DFT results

Calculations on Sb on Mo's site in 2H-MoSe2 [P63/mmc] (with the pure elements as reservoirs) with rev-vdW-DF2 with HSE06 band edges (remark: not checked against measurements) yield a defect formation energy with EF halfway between the VBM and CBM of 4.27 eV and a thermodynamically stable charge state at EF = E_VBM + Eg/2 of -1 e. With r²SCAN with HSE06 band edges, we obtain for the Hf_{Pb} defect in lead zirconium titanium oxide Pb2ZrTiO6 [#160] (Wyckoff 3a site with 9 O neighbours, mean distance 2.77 Å, chemical potentials set to the elemental phases) (remark: a lower state may be missing; not checked against measurements) a defect formation energy with EF halfway between the VBM and CBM of -4.67 eV and a thermodynamically stable charge state at EF = E_VBM + Eg/2 of 2 e. Calculations on Sr on Cu's site in Cu2O [Pn-3m] (with the pure elements as reservoirs) with HSE06 (remark: not checked against measurements) yield a defect formation energy with EF halfway between the VBM and CBM of -1.92 eV, a thermodynamically stable charge state at EF = E_VBM + Eg/2 of 1 e, a formation energy E_f of the defect with charge +1 for a Fermi level at the top of the valence band of -2.94 eV and a formation energy E_f of the defect with charge 0 for a Fermi level at the top of the valence band of -1.21 eV. Calculations on the Gd_{Zr} defect in monoclinic ZrO2 [#14] (μi = μi(pure element) for every species) with HSE06 (remark: a hybrid suits this metal reservoir poorly; the guest's 4f shell is frozen; not checked against measurements) yield a defect formation energy with EF halfway between the VBM and CBM of 1.36 eV, a thermodynamically stable charge state at EF = E_VBM + Eg/2 of -1 e and a formation energy E_f of the defect with charge -1 for a Fermi level at the top of the valence band of 3.99 eV.